DFT results

## BeSe (beryllium selenide) (P63mc), neutral Be interstitial, Se-rich chemical potentials, 36 atoms per supercell, biaxial ε∥ = -3% in (0001)
optB88-vdW results
remark: doubtful: it includes the strain energy of another functional's geometry
E_f: 6.69 eV